First-principles data

Task: estimate the HSE06 (relaxed in HSE06) result for hydrogen interstitial defect in a-Sn-Zn-O, Sn/Zn = 1/2 (remark: a learned potential made the glass; not checked against measurements; only 6 of 18 sites gave a value; in r2SCAN it would probably ionise first at some sites).
Answer: standard deviation over sites of the lowest single-hop barrier (charge -1, from H on metal to a hydroxyl) 0.25 eV

Task: estimate the r²SCAN+rVV10 result for the reaction Si-C + CH3OH → Si-OCH3 + H-C of one molecule with one Si-C bond in amorphous SiOCN with 11 at.% H (Si40O40N18C10H14 model) (at a representative 1.86 Å Si–C bond, attacked Si coordinated by 2 O, 1 N and 1 C, leaving C by 2 H and 2 Si at 109°, 110° and 112° to the bond) (remark: the glass is a bond-switching model; other bonds change too).
Answer: zero-point correction to the reaction energy (from the free gas and the empty glass) 0.12 eV

Task: estimate the DD-PBE0 on HSE06 geometries result for zinc at a substitutional site paired with chromium at an interstitial site (Zn_Si–Cr_i) in Si (charge +1, spin 3/2, about C3v symmetry, nucleus: Cr with 1 Zn at 2.45 Å and 9 Si at 2.57 to 2.87 Å, part of the defect and with the most spin) (remark: not checked against measurements; may be spin-contaminated).
Answer: quadrupole coupling eQVzz/h of ⁵³Cr 1.74 MHz

Task: estimate the HSE06 result for oxygen at the carbon position paired with hydrogen at an interstitial site (O_C–H_i) in 4H-SiC in P63mc (at the k site of the C sublattice, magnetization 0 μB (charge state +1) and 1 μB (charge state 0), metastable geometry in charge state +1) (remark: such energies were too low in their lab check).
Answer: vertical photoionization energy (electron release from charge 0) 0.69 eV and vertical emission energy if radiative (hole capture at charge 0) 2.45 eV

Q: What does ωB97X-D3(BJ) give for an intermediate of the gas-phase ligand exchange PtH2(MeCp)(CH3) + AlH3 → PtH3(MeCp) + AlH2(CH3) (singlet, with both the old and the new bonds)?
A: The entropy at 298 K and 1 bar relative to the separated reactants is -146.0 J/(mol K), the Pt-Al distance (additional bond between the two reactants) is 2.49 Å, the Pt-Al Mayer bond order (additional bond between the two reactants) is 0.44, the H-Al distance (additional bond between the two reactants) is 2.02 Å, the H-Al Mayer bond order (additional bond between the two reactants) is 0.14 and the total Hirshfeld charge on the first reactant's atoms is 0.10 e.

Q: What does r²SCAN give for a Ga atom (bonded to 5 O; 3.87 Å from the defect) at an O vacancy (charge +2; the missing O was bonded to 3 Ga; nearest metals Ga at 2.4 Å, Ga at 2.7 Å, Ga at 2.8 Å, Ga at 3.0 Å and Ga at 3.0 Å) in am-Ga2O3 (remark: such values missed their lab check; a learned potential made the glass; the sign means little, as η is near 1)?
A: The quadrupole coupling C_Q of ⁷¹Ga is -19.8 MHz and the field-gradient asymmetry η is 0.94.

Q: What does r²SCAN give for P diffusion along the Σ3 (111)[1-10] symmetric tilt grain boundary in fcc Cu (remark: this method missed its lab check)?
A: The segregation energy from its most stable site in bulk Cu (negative if bound) is -0.03 eV.

Task: estimate the r²SCAN result for magnesium at the hafnium position paired with titanium at the hafnium position (Mg_Hf–Ti_Hf) in HfO2 in Pca21 (most favourable atomic arrangement for each defect charge) (remark: the pair may not be bound; the supercell may bias an open shell's anisotropy; not checked against measurements).
Answer: lowest principal value of the elastic dipole (positive if it expands the crystal) (charge -3, Fermi level at the valence band top) -0.8 eV, middle principal value of the elastic dipole (positive if it expands the crystal) (charge -3, Fermi level at the valence band top) 7.2 eV and highest principal value of the elastic dipole (positive if it expands the crystal) (charge -3, Fermi level at the valence band top) 8.7 eV

Q: What does ωB97M-V/C-PCM//B3LYP-D4 give for the combined attack of HF and H3O⁺ on an Al(NH2)2(NH3)-NHAl(NH2)2(NH3) cluster representing AlN with Al–N bond rupture in aqueous medium (3 extra explicit H2O, [preassociated etchant] = 1 M, via initial coordination of the entering group to the metal) (remark: this method missed its lab check; includes the metal's uptake of water; the metal may hold too few waters; forms with a further bridge, which can be much lower, were left out)?
A: The Gibbs energy of the reactant complex relative to the separated reactants (25 °C) is -421.2 kJ/mol, the Gibbs energy of the first transition state relative to the separated reactants (Al-F forms, 25 °C) is -375.7 kJ/mol, the Gibbs energy of the intermediate relative to the separated reactants (with the bond whole and a new group other than water on the metal, 25 °C) is -456.1 kJ/mol, the Gibbs energy of the second transition state relative to the separated reactants (Al-N breaks, 25 °C) is -382.0 kJ/mol and the Gibbs energy of the product complex relative to the separated reactants (25 °C) is -475.5 kJ/mol.

Task: estimate the PBEsol ΔSCF on r²SCAN+rVV10 geometries result for a surface Al atom (bonded to 3 N and F; 1.8 Å below the adsorbate-free surface's top heavy atom; one of 3 alike) beside reacted SiMe3Cl (split into C3H9Si (on F) and Cl (on Al)) on AlN(0001), with three F for every four top Al atoms (coverage 1.00 per nm²) (remark: its lab check passed, but had no case like this; the slab has an unscreened polarization field; the slab's own field lowers the top's lines by roughly 0.55 eV against the substrate's; its calibration, in a metal, may not carry over; other products may be lower).
Answer: core-level Al 2p3/2 binding energy (from the vacuum level of the adsorbate-free surface, calibrated to one measured line) 80.75 eV

Q: What does rev-vdW-DF2 give for the band of the antisymmetric Si-N stretch of NH bonded to two Si (the lower in wavenumber of 2 such; one mode per cell) at the reacting site after the step N-H* + Si(nPr)Cl3 → N-Si(nPr)Cl2* + HCl on β-Si3N4(0001) (NH2: 6.0 nm⁻², NH: 6.0 nm⁻²) (1.5 nm² surface cell) (remark: such values missed their lab check in r2SCAN+rVV10; the product may have lower forms; less sure, as it couples to atoms that were held)?
A: The harmonic wavenumber is 913 cm-1.

Task: estimate the rev-vdW-DF2 result for MoCp(CO)2(NO) adsorbed on Mo(110) precovered with 4.6 O per nm² (1.75 nm² cell) (remark: this method missed its lab check on clean surfaces; an adsorbed state may be short-lived; it may split as it lands).
Answer: change in adsorption energy from the clean surface (positive if weaker) 0.14 eV

Q: What does DD-PBE0 on HSE06 geometries give for tungsten at the gallium position (W_Ga) in ZnGaInO4 in P2/m (Ga and Zn ordered in rows, charge +2, spin 1/2, about Cs symmetry, nucleus: Zn with 4 O at 1.92 to 2.06 Å, 3.3 Å from the atom with the most spin, mean of 2 alike) (remark: sensitive to the k-mesh; the isotropic part lacks core polarization)?
A: The isotropic ⁶⁷Zn hyperfine coupling a is 1.31 MHz and the axial ⁶⁷Zn hyperfine coupling b (A∥ = a + 2b) is 0.11 MHz.

Task: estimate the HSE06 result for boron at the gallium position paired with a vacant arsenic site (B_Ga–Va_As) in GaAs (overall spin moment 1 μB when the defect charge is 0, 0 μB when it is -1, metastable arrangement when it is 0) (remark: the same atoms are lower as another defect; a lower electronic state was found; the pair isn't bound at some charges; one vibration describes it poorly; such values missed their lab check).
Answer: Huang Rhys factor (charge 0, from the geometry of charge -1) 43, effective phonon energy (charge 0, along the 0/-1 configuration coordinate) 8 meV, Huang Rhys factor (charge -1, from the geometry of charge 0) 35, effective phonon energy (charge -1, along the 0/-1 configuration coordinate) 14 meV and emission width at 0 K (hole capture at charge -1) 0.12 eV

Q: What does rev-vdW-DF2//r²SCAN+rVV10 give for the etch step *Ni + *Cl → NiCl(g) (the Ni is an adatom, and takes Cl from the terrace) on Ni(111) with 1.2 Cl/nm² on the terrace (0.83 nm² supercell) (remark: not checked against measurements; its electronic state is in doubt; the open-shell product is less sure)?
A: The reaction energy (to the separated products) is 3.35 eV, the desorption energy of the gaseous product is 3.27 eV and the desorption energy of the gaseous product (from its lowest adsorbed form found) is 3.41 eV.

Q: What does r²SCAN give for O_i near the Al2O3/Al0.25Ga0.75N(0001) interface (0.9 Å into the amorphous Al2O3 from interface 1, the Ga face, (0001), of Al0.25Ga0.75N against Al2O3, bonded to 3 Al at charge +1, bonded to 3 Al at charge -2) (remark: one site in one model; shallow levels aren't counted; the defect moves or rebonds away from this site)?
A: The stable charge with the Fermi level at the VBM of Al0.25Ga0.75N is 0.00 e and the stable charge with the Fermi level at the CBM of Al0.25Ga0.75N is -2 e.